Computed values

* reaction CH3* + O* → CH2* + OH* on the Mo(321) surface: RPBE//rev-vdW-DF2 (remark: not checked against measurements) reaction energy (each species adsorbed separately) 0.71 eV
* hydroxylated wurtzite ZnO(0001), with 5.6 bridging OH per nm², etch step *Zn + *OH + HBr(g) → *Zn-Br + H2O(g) (HBr turning OH into H2O), 1.08 nm² cell: r2SCAN+rVV10 (remark: not checked against measurements; the polar slab has an unscreened field) reaction energy (from the separated reactants to the separated products) -1.22 eV, reaction energy (from the separated reactants to the separated products, at the best site found) -1.43 eV, reaction energy (from the separated reactants to the adsorbed products, before desorption) -2.40 eV
* NH3* dissociation to NH2* and H* on the Ru(0001) surface with 1.9 preadsorbed EtCp ligands per nm², 1.59 nm² cell: r2SCAN+rVV10//rev-vdW-DF2 (remark: not checked against measurements) reaction energy (each species adsorbed separately) -0.39 eV
* Cu(100) whose terrace holds 3.9 F atoms per nm², etch step *CuF + *F → CuF2(g) (the Cu is an adatom, and takes F from the terrace), 1.01 nm² cell: rev-vdW-DF2//r2SCAN+rVV10 (remark: not checked against measurements) reaction energy (to the adsorbed products, before desorption) -0.25 eV
* loss of one H atom from adsorbed Ir(CH2CHCH2)2 to the Ir(111) surface, leaving Ir(CH2CHCH2)(CH2CHCH)* and H*: rev-vdW-DF2 (remark: this method puts whole depositions too far uphill) reaction energy (each species adsorbed separately) -0.34 eV
* H-covered Si(001)-(2×1) with unrebonded SB step edges, apart from the reacting sites, reaction SiCl2(g) → SiCl2* (addition to dangling bonds; the Si atom bridges the two sites) at two neighbouring atoms of a step's edge (bare Si and bare Si), 4.73 nm² cell: rev-vdW-DF2//r2SCAN+rVV10 (remark: not checked against measurements) reaction energy (from the separated reactants to the product) -2.29 eV
* amorphous TiO2 with 4.1 OH per nm², reaction [C2H5O]* + HfCl4 → Cl* + [C2H5O]HfCl3 at a full inhibitor layer of ethanol (bound by EtOH + OH* → C2H5O* + H2O; 4.1 per nm²), less one molecule per cell,, 1.46 nm² cell: HSE06-D3(BJ)//r2SCAN+rVV10 (remark: not checked against measurements; in the adsorbed product the ligand only bridges to the surface; one patch of a glass that a learned potential made) reaction energy (from the separated reactants to the adsorbed products) -1.96 eV
* otherwise clean Si(001)-2×1, with one Sb atom in the nearest like top site that isn't bonded to the site, reaction H* + H* → H2(g) (recombinative desorption) at neighbouring atoms of two dimers in one row (Si-H and Si-H), 2.36 nm² cell: rev-vdW-DF2//r2SCAN+rVV10 (remark: not checked against measurements; a bare dimer is flat rather than buckled in some state) reaction energy (to the separated products) 1.58 eV, reaction energy (to the adsorbed products, before desorption) 1.99 eV
* the reaction CN* → C* + N* on Al-terminated γ-TiAl(110): r2SCAN+rVV10//rev-vdW-DF2 (remark: not checked against measurements; the slab's lower magnetic state isn't used) reaction energy (each species adsorbed separately) -1.60 eV
* 5-coordinate surface site on α-AlF3(01-12), ligand transfer F* + SiCl4 → Cl* + SiFCl3, which hands Cl to a top Al atom (originally bonded to 5 F), 1.92 nm² cell: HSE06-D3(BJ)//r2SCAN+rVV10 (remark: not checked against measurements; the ligand ends on another atom) reaction energy (from the separated reactants to the separated products) -0.18 eV, desorption energy of the gaseous product 0.28 eV
* otherwise clean InP(001) with the (2×4) mixed-dimer reconstruction, reaction C2H5* + H* → C2H6(g) (recombinative desorption) at the two atoms of one dimer (In-C2H5 and P-H), 2.77 nm² cell: HSE06-D3(BJ)//r2SCAN+rVV10 (remark: not checked against measurements; the surface rearranged as it relaxed) reaction energy (to the separated products) -0.09 eV, reaction energy (to the adsorbed products, before desorption) -0.30 eV, desorption energy of the gaseous product 0.21 eV
* reaction SiCl* → Cl* + Si* on Si-terminated HfSi(210) (axes b < c < a): RPBE//rev-vdW-DF2 (remark: not checked against measurements) reaction energy (each species adsorbed separately) -0.55 eV
* a-SiO2 (4.1 OH/nm²), reaction O-H* + Hf(NEtMe)4 → O-Hf(NEtMe)3* + HNEtMe (Hf(NEtMe)4 = tetrakis(ethylmethylamido)hafnium) at a full inhibitor layer of bis(dimethylamino)dimethylsilane (bound by SiMe2(NMe2)2 + H* → SiC4H12N* + C2H7N; 2.1 per nm²), 1.45 nm² cell: HSE06-D3(BJ)//r2SCAN+rVV10 (remark: not checked against measurements; one patch of a glass that a learned potential made; the slab has a lower form) reaction energy (from the separated reactants to the adsorbed products) -0.78 eV, reaction energy (from the separated reactants to the separated products) -0.78 eV
* a-Si3N4 with an areal density of 4.3 per nm² for NH2 and 4.3 per nm² for NH, reaction N-H* + HfCl4 → N-HfCl3* + HCl at a full inhibitor layer of trichloro(propyl)silane (bound by Si(nPr)Cl3 + H* → SiC3H7Cl2* + HCl; 2.6 per nm²), 1.16 nm² cell: r2SCAN+rVV10 (remark: not checked against measurements; its edge-sharing tetrahedra may be unusually reactive; one patch of a glass that a learned potential made; the slab has a lower form) reaction energy (from the separated reactants to the adsorbed products) 0.51 eV, reaction energy (from the separated reactants to the separated products) 0.76 eV
* the reaction cyclo[C(CHC)CCCHCH]* → CCHCHC(C)CHC* on Rh(211): r2SCAN+rVV10//rev-vdW-DF2 (remark: not checked against measurements; the slab's lower magnetic state isn't used) reaction energy (each species adsorbed separately) -0.46 eV
* elementary step SiF3I* → SiF3* + I* on the Si-terminated (011) surface of MnP-type RhSi (axes b < a < c): optB88-vdW//rev-vdW-DF2 (remark: not checked against measurements) reaction energy (each species adsorbed separately) -1.33 eV